amorphous Al2O3, reaction Al-O + NH3 → Al-NH2 + H-O of one molecule with one Al-O bond, at one 1.91 Å bond picked as typical, with the attacked Al bonded to 5 O, and the leaving O to 4 Al at angles of 91°, 92° and 156° to the bond, at the transition state / r2SCAN+rVV10 (remark: a learned potential made the glass; other bonds change too; the attacked bond doesn't fully break) / Al–O distance (attacked atom to leaving atom): 2.30 angstrom / distance between the attacked Al and the N of the molecule: 1.92 angstrom / separation of the migrating hydrogen from the molecule-derived nitrogen: 1.63 angstrom / interatomic distance between the departing O and the migrating H: 1.03 angstrom